Simulation summary

Q: What does r2SCAN meta-GGA give for a neutral C interstitial in Hf3NbAl2C2 (P3m1) (32-atom cell, from the pure elements)?
A: The formation energy E_f is 1.11 eV.

Q: What does r²SCAN+rVV10 give for a zinc substitutional on aluminum (Zn_{Al}) in Al2GaY (P4/mmm, no. 123) (1 in 16)?
A: The substitutional energy is 0.03 eV.

Task: estimate the r2SCAN meta-GGA result for an indium substitutional on titanium (In_{Ti}) (site 3 of 3) in Ti3Li2O7 (P21/m, no. 11) (1 in 12).
Answer: lattice parameter along the a axis 7.567 Å, b-axis lattice constant 3.746 Å, c-axis lattice parameter 9.421 Å, average nearest-neighbor distance at the 5-coordinate dopant site 2.102 Å and volume change per atom 1.716 %

Task: estimate the HSE06 hybrid DFT result for the (10-11) surface of Ag4Sn2Se5 (R-3m) (3.6 Å film).
Answer: work function 5.72 eV

Q: What does PET-MAD-S 1.6 (machine-learned potential) give for Zn4CuPd3Sr2 (P-4m2, no. 115)?
A: The enthalpy of formation is -0.50 eV/atom.

Task: estimate the HSE06 hybrid DFT result for the (10-10) surface of InGeO3 (P-31m, no. 162) (13.9 Å film).
Answer: ionization energy 6.21 eV

Q: What does TM give for Au3Sc (Pmmn, no. 59)?
A: The enthalpy of formation is -0.60 eV/atom.

Task: estimate the DFT-LDA result for SnPbSeTe (C2).
Answer: calculated band-gap energy 0.00 eV

Task: estimate the BEEF-vdW result for the (11-20) surface of Sc2SiSe (R-3m, no. 166) (7.6 Å film).
Answer: N(E) within ~0.2 eV of E_F 0.384 states/eV per atom

Q: What does r²SCAN+D3(BJ) give for a bismuth substitutional on tellurium (Bi_{Te}) (site 2 of 2) in TaTe2H (R3m, no. 160) (1 in 32)?
A: The lattice parameter along the a axis is 3.584 Å, the average nearest-neighbor distance at the 6-coordinate dopant site is 2.962 Å and the volume change per atom is 0.262 %.

Q: What does HSE06 hybrid DFT give for V7Pt (I4/mmm)?
A: The N(E) within ~0.4 eV of E_F is 0.577 states/eV per atom.

Q: What does GGA-PBEsol give for Al2NP (R3m, no. 160)?
A: The volume is 14.9 Å³/atom.

Q: What does HSE06 hybrid DFT give for YMn3Ga4O12 (Im-3) (remark: not the ground state)?
A: The bulk elastic modulus is 221 GPa.

Q: What does MACE-MPA-0+D3(BJ) (machine-learned potential) give for a neutral Ga-on-In antisite (site 1 of 2) in Sc2In3GaN6 (C2/m) (36-atom cell, from the pure elements)?
A: The formation energy E_f is -0.52 eV.

Q: What does N12-SX give for an isolated sheet of Bi2S2Se (R-3m, no. 166) (2 layers)?
A: The calculated minimum vertical band gap is 1.734 eV.

Q: What does HISS give for CuAu3 (Cmmm, no. 65)?
A: The N(E) within ~0.4 eV of E_F is 0.214 states/eV per atom.

Q: What does MACE-MPA-0 (machine-learned potential) give for SnCaLi (P-6m2, no. 187)?
A: The volume is 25.2 Å³/atom.

Q: What does r2SCAN meta-GGA give for the (001) surface of Co8W (I4/mmm, no. 139) (5.2 Å film)?
A: The magnetic moment per atom is 1.37 μB per atom.

Task: estimate the MACE-MPA-0 (machine-learned potential) result for the (010) surface of NiPd2Te2 (Ibam, no. 72) (16.9 Å film).
Answer: surface energy per unit area 0.18 J m-2

Q: What does r2SCAN meta-GGA give for a neutral gallium antisite on the nitrogen site (Ga_{N}) (next to 1 Ga) in GaInCa2N2 (P4mm, no. 99) (24-atom cell)?
A: The N(E) within ~0.4 eV of E_F is 0.208 states/eV per atom.

Q: What does HISS give for a thin (100)-oriented layer of CdPb4Te5 (about 8 Å thick ({322} on the underlying cubic axes), with Se for the outermost Te)?
A: The calculated minimum vertical band gap is 1.117 eV.

Q: What does BLYP give for a palladium substitutional on platinum (Pd_{Pt}) in In3Pt2Ca3 (P31m, no. 157) (1 in 6) (remark: doubtful: it includes the strain energy of another functional's geometry)?
A: The substitutional energy is 0.45 eV.

Task: estimate the r2SCAN meta-GGA result for a neutral Cl vacancy (site 2 of 2) in Rb4HCl2Br (P2/m) (32-atom cell).
Answer: total spin moment per cell 1 Bohr magnetons and largest local magnetic moment (spin contribution) 0.017 Bohr magnetons

Task: estimate the GGA-PBEsol result for a neutral Te vacancy (site 5 of 5) in Sn2Ge4SeTe5 (P1) (24-atom cell, from the pure elements).
Answer: formation energy E_f 1.49 eV

Task: estimate the rev-vdW-DF2 result for a neutral Ba-on-In antisite in Ba9In4N (P-1) (28-atom cell).
Answer: N(E) within ~0.4 eV of E_F 0.944 states/eV per atom

Task: estimate the r2SCAN meta-GGA result for the (101) surface of InCo2Nb2 (P4/mbm, no. 127) (7.0 Å film).
Answer: work function 3.83 eV

Task: estimate the HSE06 hybrid DFT result for the (100) surface of Nb2HfB4 (Immm, no. 71) (7.9 Å film).
Answer: work function 4.05 eV

Q: What does MACE-MPA-0 (machine-learned potential) give for NiMnCo6Fe8 (Fmmm, no. 69)?
A: The enthalpy of formation is -0.01 eV/atom.

Q: What does optPBE-vdW give for a tin substitutional on zinc (Sn_{Zn}) in GaZn2Ir2 (P4/mbm, no. 127) (1 in 12)?
A: The N(E) within ~0.4 eV of E_F is 0.323 states/eV per atom.

Q: What does N12 give for the (110) surface of CuAgCa4N2 (Amm2, no. 38) (7.1 Å film)?
A: The work function is 3.13 eV.

Task: estimate the r²SCAN+rVV10 result for Ta3Cu2AuZn6 (Cmmm).
Answer: N(E) within ~0.4 eV of E_F 0.340 states/eV per atom and alloy formation enthalpy from the P4/mmm parent compounds TaCuZn2 and TaAuZn2 1.242 meV atom⁻¹

Task: estimate the r2SCAN meta-GGA result for HgMnTe2 (R-3m, no. 166).
Answer: N(E) within ~0.4 eV of E_F 0.404 states/eV per atom, electron spin polarization in an energy window around E_F 39.11 % and largest local magnetic moment (spin contribution) 3.942 Bohr magnetons